Calculated properties

Crystal & Space group & Case & Functional & Remark & Result \\
\hline
threefold-coordinated Ge with two Si and one Ge neighbours and an unpaired dangling bond, near SiO2 on relaxed Si0.5Ge0.5(001) & - & 0.9 Å into the Si0.5Ge0.5 from interface 1, total charge 0, reaction: Ge-H + H2O → Ge-OH + H2 & r²SCAN+rVV10 & one path at one site in one model; not checked against measurements & energy of the initial state with respect to a lone neutral passivated site and a free H2O molecule -0.52 eV; energy of the transition state with respect to a lone neutral passivated site and a free H2O molecule 1.66 eV; E_FS relative to isolated neutral passivated site + H2O(g) 0.79 eV \\
BH2* on Ir(111) at an acac precoverage of 3.1 nm⁻² & - & 1.61 nm² cell, acac: acetylacetonate & rev-vdW-DF2 & this method missed its lab check on clean surfaces; the layer rearranges into a lower form than its reference; an adsorbed state may be short-lived; the layer has a lower arrangement that the search missed; the search may have missed a lower arrangement of the layer; the clean surface's cell may differ in width & adsorption energy relative to that on the clean surface (positive = destabilized) 0.48 eV \\
amorphous In-Ga-Zn-O (In:Ga:Zn = 1:4:1) & - & random O atom, defect-free & r²SCAN with a full core hole & such values missed their lab check; a learned potential made the glass & average O K-edge XAS onset for the 3 atoms with 3 Ga and 1 Zn nearest neighbors (σ_abs = 0.25 Mb, 1 eV broadening, calibrated against the measured peak of ZnO) 532.79 eV; average O K-edge XAS onset for the 15 atoms with 1 In and 2 Ga nearest neighbors (σ_abs = 0.25 Mb, 1 eV broadening, calibrated against the measured peak of ZnO) 532.32 eV; photon energy at which the O K-edge absorption cross-section rises to 0.25 Mb (mean of the 3 sites where the absorber is bonded to 1 In, 2 Ga and 1 Zn, 1 eV broadening, calibrated on the experimental ZnO peak) 532.76 eV; photon energy at which the O K-edge absorption cross-section rises to 0.25 Mb (mean of the 4 sites where the absorber is bonded to 1 In, 1 Ga and 1 Zn, 1 eV broadening, calibrated on the experimental ZnO peak) 531.96 eV; O K-edge NEXAFS centroid position (528 to 548 eV, broadened by 1 eV, energy axis calibrated on the experimental ZnO peak, mean of 64 absorbing sites) 538.72 eV; normalized first moment of the O K-edge XAS over 528–548 eV (1 eV broadening, energy axis aligned to the experimental ZnO peak, lowest of 64 sites) 538.18 eV \\
Zr_i in amorphous Ti42Si8N50 & - & relaxed from the largest voids, mean over sites & RPBE on r²SCAN geometries & the same calculation in r2SCAN missed its lab check; a learned potential made the glass; other atoms move most in some hops; single hops understate the barrier to diffusion & single-hop diffusion barrier, easiest hop 1.71 eV; E_sol at the saddle point of the easiest hop, referenced to bulk Zr 0.41 eV \\
copper dialuminide & I4/mcm, no. 140 & free-standing (100) nanofilm (thickness 0.8 nm), 8 atomic layers, both faces Al-terminated and cut 1.09 Å above the next Al layer, with 3.5 H atoms/nm² adsorbed in an ordered layer on the top face & PBEsol on rescaled r²SCAN geometries & this method missed its lab check on elements' work functions & electron work function W, mean of the top and bottom sides 4.57 eV \\
(101)-oriented α-cristobalite SiO2 with 4.9 × 10¹⁴ surface NH2 groups/cm² & - & O atom (in O2; bonded to O, and to Si of the surface) of reacted O3 (split into H2NO (with NH2 from the slab, with no bond to the surface) and O2 (on Si)), coverage 0.61 per nm² & r²SCAN ΔSCF on r²SCAN+rVV10 geometries & not checked against measurements; one of several forms of this termination; the surface is metastable, as it has a lower form; other products may be lower & O 1s core-electron binding energy shift (ΔCEBE) relative to O bound to O in an isolated O3 molecule -4.60 eV; initial-state part of the O 1s XPS chemical shift relative to oxygen bonded to one neighboring oxygen in O3 vapor -2.75 eV; final-state contribution to the O 1s core-level shift relative to O bonded to O in gas-phase O3 -1.85 eV \\
ordered Hf0.5Zr0.5O2 & Pc, no. 7 & S substitutional on O (SO), on the O site with 2 Hf + 2 Zr neighbours at a mean 2.19 Å, net spin 0 μB at charge +6 and 1 μB at charge +5 & DFT (r2SCAN) & it has rearranged away from the named sites; one charge is never the lowest (negative U); an unsure charge correction; a lower structure may be missing; such energies were too low in their lab check & vertical emission energy for radiative electron capture at charge state +6 0.88 eV \\
HNMe2 adsorbed on GaAs(100)-(2×2), ending in As-S pairs & - & coverage 0.78 per nm², intact & RPBE-D3//r²SCAN+rVV10 & not checked against measurements & adsorption energy E_ads (negative = exothermic) -0.87 eV \\